- KHS [Cmcm], (100) surface, 4.6 Å film: PBEsol E$_{surf}$ 0.18 J m⁻²
- tetragonal MgFe$_4$Rh$_5$(1 1 0) surface [P4/mmm], d$_{slab}$ = 4.2 Å: HSE03 (remark: doubtful: it includes the strain energy of another functional's geometry) E$_{surf}$ 2.02 J m⁻²
- tetragonal Zr$_2$NbPd(1 1 0) surface [P4/mmm], d$_{slab}$ = 9.5 Å: PET-OMAD-S (machine-learned potential) E$_{surf}$ 1.68 J m⁻²
- orthorhombic Ga$_5$N$_2$P$_2$As(1 0 0) surface [Imm2], d$_{slab}$ = 3.6 Å: HISS (remark: doubtful: it includes the strain energy of another functional's geometry) E$_{surf}$ 0.62 J m⁻²
- monoclinic Ti$_3$InN(1 0 0) surface [C2/m], d$_{slab}$ = 8.9 Å: WC (remark: doubtful: it includes the strain energy of another functional's geometry) E$_{surf}$ 1.82 J m⁻²
- tetragonal NbRh$_4$Al$_5$(1 1 0) surface [P4/mmm], d$_{slab}$ = 8.3 Å: HSE06 (remark: doubtful: it includes the strain energy of another functional's geometry) E$_{surf}$ 2.08 J m⁻²
- rhombohedral Sc$_2$TeSe(10-10) surface [R-3m], d$_{slab}$ = 11.4 Å: HSE06 (remark: doubtful: it includes the strain energy of another functional's geometry) E$_{surf}$ 0.82 J m⁻²
- orthorhombic TiAl$_2$(1 0 0) surface [Pmmn], d$_{slab}$ = 4.6 Å: PET-OMat-S (machine-learned potential) E$_{surf}$ 1.39 J m⁻²